Computed values

According to HSE06 hybrid DFT, a single N-for-O substitution in an amorphous InGaZnO4 model obtained by cooling at 3 K ps⁻¹ (O site with bonds of 1.85 Å to Ga, 1.97 and 2.14 Å to Zn and 2.21 Å to In before substitution) (remark: a learned potential made the glass; not checked against measurements, and a related check on crystals missed; the RPA puts such levels lower in energy; one site in one model; includes a lasting rearrangement of the glass) has a (1−/1+) defect level below the bottom of the conduction band of 1.07 eV.